Computed values

- (101)-oriented alpha-cristobalite SiO₂ with 4.9 Q3 Si-OH surface sites per nm², gain peak (mostly the O-H stretch of hydrogen-bonded OH bonded to La and Si) in the infrared difference spectrum (after less before, reacting groups only, field normal to the surface, 20 cm-1 line width) of the step La-O-H* + HfCl4 → La-O-HfCl3* + HCl (earlier: LaCp3 binds at O-H and loses Cp as CpH, then H2O replaces the grafted group's Cp with OH, releasing CpH (twice)), 1.6 nm² supercell: r2SCAN+rVV10 (remark: not checked against measurements; other bonds also changed, which the equation doesn't show; the product may have lower forms) IR intensity gain per cell, expressed as a single line of equal peak height 440 km/mol